DFT results

r²SCAN molecular dynamics run on hafnium dioxide, O recoil, monoclinic baddeleyite structure, axes a < b < c, β = 99°, bonded to 4 Hf, 192-atom cell at 0 K, kicked about 3° off the line of one of its bonds, towards that neighbour, 3° from pointing at a bonded neighbour, 53° from the c axis, on a line that passes 0.1 Å from the Hf atom 2.1 Å ahead (remark: not checked against measurements) finished: excess energy of the relaxed damaged cell over the undamaged cell following a recoil of 35.7 eV = 4.92 eV